Simulation summary

r²SCAN+D3(BJ) gives ordered GaSe0.75S0.25 in Cm a mixing energy relative to GaSe and GaS in the P-6m2 structure of 5.781 meV/atom.